{"formula": "InGaZnO₄ with an amorphous structure", "case": "O atom (bonded to 2 In and 2 Ga; 3.39 Å from the defect) at interstitial H (charge +1; as a hydroxyl; nearest metals Zn at 2.5 Å, Ga at 2.5 Å, In at 2.6 Å, Zn at 2.6 Å and In at 2.9 Å)", "xc": "DFT-r2SCAN", "remark": "such values missed their lab check; a learned potential made the glass; includes a lasting rearrangement of the glass", "C_Q (e²qQ/h) of ¹⁷O [MHz]": 1.49, "asymmetry parameter of the nuclear quadrupole interaction": 0.10}